Calculated properties

According to r²SCAN+U, NaMn2V2(PO4)3 (C2/c, No. 15) has a density of 3.85 g/cm3 and an energy above the lowest-energy combination of other phases of 11 meV/atom.